{"formula": "Mg2Zn2TeSe3", "sg": "Fmm2", "case": "-0.75% biaxial strain in the (001) plane", "xc": "PBE+D3(BJ)", "hole effective mass (harmonic mean over directions) [m_0]": 0.367}
{"formula": "GaAlAsSb", "sg": "P3m1", "case": "+1.2% uniaxial strain along [1-100]", "xc": "DFT (PBE)", "remark": "without LO-TO splitting", "ω_max(Γ) [cm^-1]": 342}